DFT results

Formula & Space group & Method & Result \\
\hline
monoclinic Ti₃CuIn & C2/m, No. 12 & r2SCAN & electrons per atom (filled shells, In 5p) 2.8; band centre from the Fermi level (filled shells, In 5p) -2.67 eV \\
monoclinic ZnCr₂O₇ & P2₁, No. 4 & r2SCAN & elastic constant (C11) 65.9 GPa; elastic constant (C12) 1.1 GPa; elastic constant (C13) 20.0 GPa; elastic constant (C22) 13.5 GPa; elastic constant (C23) 5.9 GPa; elastic constant (C33) 35.2 GPa \\